cubic perovskite ZrBaO3, +1.5% shear, axes [110] and [001] | HISS+SOC | calculated VBM–CBM gap: 5.4 eV; vs expt.: unstrained ZrBaO3 (cubic perovskite, Pm-3m): band gap = 5.3 eV
P4Se3 in R-3m | optB86b-vdW (remark: doubtful: it includes the strain energy of another functional's geometry) | ΔEf: 0.1 eV/atom
Ru2BaC2 in I4/mmm, lattice parameters set to BaFe2C2 values | GGA-PBEsol | calculated VBM–CBM gap: 0.0 eV
Ni4Nb in I4/m | r²SCAN | frequency of the lowest Γ-point optical mode (negative values denote imaginary frequencies): 181.6 cm^-1
1T-MnSe2 | vdW-DF-cx | D(E) averaged from about 0.2 eV below to about 0.2 eV above EF: 0.508 states/eV per atom | ⟨vF⟩: 3.097 10⁵ m/s | electron spin polarization in an energy window around EF: 3.55 % | largest local spin magnetic moment μ_spin: 3.171 μB; vs expt.: MnSe2 (pyrite, Pa-3): ordered moment = 5 μB (for Mn)
SnPd2Cu in Fm-3m, lattice parameters set to HfPd2Sn values | PBEsol+D3(BJ)-ATM (remark: without LO-TO splitting) | highest-frequency Γ mode without LO–TO splitting: 135 cm^-1
Al3InAs3N in Pm | GGA-PBEsol | average volume per atom: 20 A^3/atom
Al4PtNi3 in Pmmm | PET-OMat-S (machine-learned potential) | ΔEf: -0.7 eV/atom
GaY2Ge in Amm2 | GGA-PBEsol | Poisson's ratio (Voigt–Reuss–Hill average): 0.215 | aggregate compressional wave velocity VP: 5.171 km/s | vt (polycrystal): 3.116 km/s | Debye temperature ΘD from the average sound velocity: 363.2 K
Ag3K3P2 in R-3m | GGA-PBEsol | average volume per atom: 26 A^3/atom
CoFeMoSi in F-43m | BEEF-vdW | second-order elastic constant C12: 200.5 GPa | second-order elastic constant C44: 105.9 GPa | largest local spin magnetic moment μ_spin: 1.252 μB | Poisson's ratio (Voigt–Reuss–Hill average): 0.352 | aggregate compressional wave velocity VP: 6.402 km/s | vt (polycrystal): 3.057 km/s
Zn2MgO3 in I-4m2, (001)-plane biaxial strain: -1% | GGA-PBEsol | average volume per atom: 12 A^3/atom
GaIn2N2As in P3m1, lattice parameters set to In2AlN2As values | GGA-PBEsol (remark: without LO-TO splitting) | highest-frequency Γ mode without LO–TO splitting: 605 cm^-1
InTi2ScC in P4/mmm | GGA-PBEsol | ρλ perpendicular to the c-axis: 16.08 10⁻¹⁶ Ω m² | c-axis resistivity scaling figure of merit (ρ0λ): 13.89 10⁻¹⁶ Ω m² | Poisson's ratio (Voigt–Reuss–Hill average): 0.206 | aggregate compressional wave velocity VP: 6.981 km/s | vt (polycrystal): 4.246 km/s | Debye temperature ΘD from the average sound velocity: 556.0 K
PdInNiSn2 in P3m1 | r²SCAN | D(E) averaged from about 0.2 eV below to about 0.2 eV above EF: 0.460 states/eV per atom
Hf2Pb3O7 in I4/mmm, lattice parameters set to Ba3Hf2O7 values | HSE | calculated VBM–CBM gap: 3.0 eV
GaAl3InPAs4 in Cm | r²SCAN (remark: doubtful) | electron effective mass: 0.34 m_0
wurtzite CdS in P63mc, +2.25% shear strain between [0001] and [1-100] | HSE | calculated Eg (direct): 1.968 eV; vs expt.: unstrained CdS (P63mc): band gap = 2.4 eV (bulk)
GaAl3P2Bi2 in R3m | LDA | ΔEf: -0.1 eV/atom
Ge4Sn2S4TeSe in Cm, -1.5% (001) biaxial strain, out-of-plane dimension fixed | r²SCAN (remark: doubtful: it relaxed to a cell whose proportions differ from the given one's by over 8%) | calculated Eg (direct): 0.275 eV
Ni5TiSb in P4/mmm | r²SCAN | calculated VBM–CBM gap: 0.0 eV
Pb2SnBr6 in R-3m, at 1 GPa | rSCAN | calculated Eg (direct): 2.467 eV
Rh2Ni in I4/mmm, lattice parameters set to IrRh2 values | PBEsol+SOC | net spin moment: 0.3 Bohr magnetons per atom
AlSb2O4Br in P4/mmm | MACE-MPA-0 (machine-learned potential) | average volume per atom: 15 A^3/atom
AlZn2Ba2 in C2/m | r²SCAN | a: 7.877 Å | b-axis lattice constant: 10.42 Å | c: 4.501 Å | density: 4.733 g cm⁻³ | ⟨dNN⟩: 2.956 Å | average distance from Zn to its 3 nearest neighbors: 2.613 Å
Pd3Pt3Ge2Si in Amm2 | r²SCAN | calculated VBM–CBM gap: 0.0 eV
AlGaSrTe4 in P4/nbm | PBEsol+D3 | ΔEf: -0.8 eV/atom
WTi2Al in P42/mmc | r2SCAN-L | D(E) averaged from about 0.2 eV below to about 0.2 eV above EF: 1.469 states/eV per atom
ScAg5 in P4/mmm | HSE | D(E) averaged from about 0.2 eV below to about 0.2 eV above EF: 0.363 states/eV per atom
Ge5SnS5Te in P3m1 | vdW-DF-cx (remark: doubtful: it includes the strain energy of another functional's geometry) | ΔEf: -0.3 eV/atom
NbSi5Mo2Ru4 in I4/mmm | HSE | calculated VBM–CBM gap: 0.0 eV
ZrCoZn in Cmcm, +1.6% uniaxial strain along [001] | GGA-PBEsol | average volume per atom: 15 A^3/atom